Simulation summary

Calculations on intermetallic Sr₃Pt₄Zn₄ [C2/m] with PBEsol yield a density of electronic states g(E) within roughly 0.4 eV on either side of the Fermi level of 0.350 states/eV per atom.

With mTASK, we obtain for a neutral Al vacancy defect (12-fold site) in intermetallic ScV₄Al₈ [I4/mmm] (26-atom cell) a density of electronic states g(E) within roughly 0.4 eV on either side of the Fermi level of 0.569 states/eV per atom.

With PBEsol, we obtain for a neutral O vacancy defect in strontium titanium osmium oxide Sr₂TiOsO₆ [Fm3̄m] (40-atom cell) a density of electronic states g(E) within roughly 0.4 eV on either side of the Fermi level of 0.489 states/eV per atom.

With N12-SX, we obtain for Nb3Au2 [I4/mmm] a density of electronic states g(E) within roughly 0.4 eV on either side of the Fermi level of 0.465 states/eV per atom.

With WC, we obtain for a neutral Pb-on-Zr antisite (17-fold site) in Zr5Pb3O [P63/mcm] (36-atom cell) a density of electronic states g(E) within roughly 0.4 eV on either side of the Fermi level of 0.535 states/eV per atom.

Calculations on intermetallic CoCuSn₄ [P4/mmm] with HSE06 yield a density of electronic states g(E) within roughly 0.4 eV on either side of the Fermi level of 0.352 states/eV per atom.

Calculations on the vanadium niobium oxide VNbO₄ [Cm] with HSE06 yield a density of electronic states g(E) within roughly 0.4 eV on either side of the Fermi level of 0.066 states/eV per atom, a spin polarization near the Fermi level of 69.94 % and a largest atomic spin magnetic moment of 1.524 μB.

With rev-vdW-DF2, we obtain for neutral antisite Ti on the Sb sublattice in Ti₄SiC₂Sb [P6̄m2] (32-atom cell) a density of electronic states g(E) within roughly 0.4 eV on either side of the Fermi level of 0.584 states/eV per atom.